First-principles data

a-InGaO (In:Ga = 3:1), Ga atom (with a share of the trapped electrons; neighbours O at 1.88, 1.88 and 1.93 Å; nearest metal Ga at 2.56 Å; 1.51 Å from the defect) at an O vacancy (charge 0; the missing O was bonded to 2 In and 2 Ga; nearest metals Ga at 1.5 Å, Ga at 1.7 Å, In at 2.5 Å, In at 2.7 Å and In at 3.6 Å) by LAK on r²SCAN geometries (remark: such values missed their lab check; a learned potential made the glass) -> NQCC C_Q for Ga-71 23.1 MHz, η_Q 0.73
a-GaZnO (Ga:Zn = 5:1), Ga atom (bonded to 4 O at 1.83 to 1.87 Å) (the highest in coupling of 3 such), defect-free, quenched sample 7 by HSE06 on r²SCAN geometries (remark: such values missed their lab check; a learned potential made the glass) -> NQCC C_Q for Ga-71 7.0 MHz
amorphous indium gallium zinc oxide with an atomic ratio of In:Ga:Zn = 3:2:1, Ga atom (neighbours O at 1.83, 1.85 and 1.91 Å; H at 1.59 Å; nearest metal Zn at 3.08 Å; 1.59 Å from the defect) at interstitial H (charge -1; as H on metal; nearest metals Ga at 1.6 Å, In at 2.3 Å, Zn at 2.7 Å, In at 2.8 Å and In at 3.3 Å) by HSE06 on r²SCAN geometries (remark: such values missed their lab check; a learned potential made the glass; usually not the lowest form at this charge) -> NQCC C_Q for Ga-71 20.0 MHz, η_Q 0.27
amorphous indium gallium zinc oxide with an atomic ratio of In:Ga:Zn = 1:3:6, Ga atom (bonded to 4 O at 1.83 to 1.88 Å), defect-free, quenched sample 5 by DFT (r2SCAN) (remark: such values missed their lab check; a learned potential made the glass) -> NQCC C_Q for Ga-71 -15.9 MHz, η_Q 0.29
amorphous indium gallium zinc oxide with an atomic ratio of In:Ga:Zn = 2:3:1, Ga atom (with a share of the trapped electrons; neighbours O at 1.87, 1.92 and 1.96 Å; nearest metal In at 3.07 Å; 1.59 Å from the defect) at an O vacancy (charge 0; the missing O was bonded to 2 In and 2 Ga; nearest metals Ga at 1.6 Å, In at 2.0 Å, In at 2.2 Å, Ga at 2.2 Å and Zn at 3.5 Å) by HSE06 on r²SCAN geometries (remark: such values missed their lab check; a learned potential made the glass) -> NQCC C_Q for Ga-71 7.9 MHz, η_Q 0.63
amorphous In-Ga oxide (In:Ga = 1:2), Ga atom (bonded to 5 O; 2.81 Å from the defect) at an O vacancy holding two H (charge 0; as two H on metals; the missing O was bonded to 1 In and 2 Ga; nearest metals Ga at 2.0 Å, Ga at 2.2 Å, In at 2.3 Å, Ga at 2.8 Å and Ga at 3.5 Å) by DFT (r2SCAN) (remark: such values missed their lab check; a learned potential made the glass) -> NQCC C_Q for Ga-71 10.7 MHz, η_Q 0.63
amorphous indium gallium zinc oxide with an atomic ratio of In:Ga:Zn = 1:4:1, Ga atom (bonded to 4 O; 3.41 Å from the defect) at an O vacancy holding one H (charge -1; as H on metal; the missing O was bonded to 1 In, 1 Ga and 1 Zn; nearest metals Zn at 2.2 Å, Ga at 2.2 Å, In at 2.5 Å, Ga at 2.8 Å and Zn at 3.1 Å) by DFT (r2SCAN) (remark: such values missed their lab check; a learned potential made the glass; it may ionize in a larger cell; metals trap two of the electrons, and in HSE06 such forms are almost never as stable as charge +1) -> NQCC C_Q for Ga-71 -16.5 MHz, η_Q 0.41
a-GaZnO (Ga:Zn = 2:1), Ga atom (neighbours O at 1.84, 1.85 and 1.88 Å; H at 1.54 Å; nearest metal Zn at 3.11 Å; 1.54 Å from the defect) at interstitial H (charge -1; as H on metal; nearest metals Ga at 1.5 Å, Ga at 2.6 Å, Ga at 2.8 Å, Ga at 3.1 Å and Zn at 3.1 Å) by HSE06 on r²SCAN geometries (remark: such values missed their lab check; a learned potential made the glass; usually not the lowest form at this charge; includes a lasting rearrangement of the glass) -> NQCC C_Q for Ga-71 -22.8 MHz, η_Q 0.20
amorphous indium gallium zinc oxide with an atomic ratio of In:Ga:Zn = 2:1:1, Ga atom (bonded to 5 O; 3.46 Å from the defect) at interstitial H (charge +1; as a hydroxyl; nearest metals Ga at 2.4 Å, Ga at 2.6 Å, Ga at 2.8 Å, In at 3.1 Å and Zn at 3.1 Å) by HSE06 on r²SCAN geometries (remark: such values missed their lab check; a learned potential made the glass) -> NQCC C_Q for Ga-71 21.5 MHz
a-InGaO (In:Ga = 2:1), Ga atom (with a share of the trapped electrons; neighbours O at 1.88, 1.90 and 1.94 Å; nearest metal Ga at 2.55 Å; 1.68 Å from the defect) at an O vacancy (charge 0; the missing O was bonded to 2 In and 2 Ga; nearest metals Ga at 1.6 Å, Ga at 1.7 Å, In at 2.6 Å, In at 2.8 Å and Ga at 3.4 Å) by LAK on r²SCAN geometries (remark: such values missed their lab check; a learned potential made the glass; includes a lasting rearrangement of the glass; the sign means little, as η is near 1) -> NQCC C_Q for Ga-71 -18.9 MHz, η_Q 0.95
amorphous indium gallium zinc oxide with an atomic ratio of In:Ga:Zn = 3:1:2, Ga atom (bonded to 4 O; 3.80 Å from the defect) at an O vacancy with one H 4.4 Å away (charge -1; as H on metal; the missing O was bonded to 3 In; the metals nearest to the vacant site are In at 1.5 Å, In at 2.2 Å, Ga at 2.5 Å, In at 2.7 Å and In at 3.5 Å) by HSE06 on r²SCAN geometries (remark: such values missed their lab check; a learned potential made the glass; it may ionize in a larger cell; metals trap two of the electrons, and in HSE06 such forms are almost never as stable as charge +1; includes a lasting rearrangement of the glass; the sign means little, as η is near 1) -> NQCC C_Q for Ga-71 -18.4 MHz
a-InGaZnO₄ (cooling rate 270 K/ps), Ga atom (bonded to 4 O; 3.21 Å from the defect) at interstitial H (charge +1; as a hydroxyl; nearest metals Zn at 2.6 Å, In at 2.6 Å, In at 2.7 Å, Zn at 2.9 Å and Ga at 3.2 Å) by DFT (r2SCAN) (remark: such values missed their lab check; a learned potential made the glass; includes a lasting rearrangement of the glass) -> NQCC C_Q for Ga-71 11.4 MHz, η_Q 0.26
a-InGaO (In:Ga = 1:5), Ga atom (bonded to 4 O at 1.81 to 1.98 Å), defect-free, quenched sample 3 by HSE06 on r²SCAN geometries (remark: such values missed their lab check; a learned potential made the glass) -> NQCC C_Q for Ga-71 -25.4 MHz
amorphous form of Ga₂O₃, Ga atom (bonded to 4 O; 3.27 Å from the defect) at an O vacancy (charge +2; the missing O was bonded to 3 Ga; nearest metals Ga at 2.1 Å, Ga at 2.2 Å, Ga at 3.0 Å, Ga at 3.1 Å and Ga at 3.3 Å) by LAK on r²SCAN geometries (remark: such values missed their lab check; a learned potential made the glass) -> NQCC C_Q for Ga-71 16.9 MHz
amorphous In-Ga-Zn oxide (In:Ga:Zn = 1:2:1), Ga atom (bonded to 4 O at 1.79 to 1.88 Å), defect-free, quenched sample 5 by HSE06 on r²SCAN geometries (remark: such values missed their lab check; a learned potential made the glass) -> NQCC C_Q for Ga-71 -22.0 MHz
amorphous Ga-Zn oxide (Ga:Zn = 1:2), Ga atom (bonded to 4 O; 3.71 Å from the defect) at interstitial H (charge -1; as H on metal; nearest metals Zn at 1.7 Å, Ga at 1.7 Å, Ga at 2.7 Å, Zn at 2.8 Å and Zn at 3.1 Å) by HSE06 on r²SCAN geometries (remark: such values missed their lab check; a learned potential made the glass; usually not the lowest form at this charge) -> NQCC C_Q for Ga-71 14.2 MHz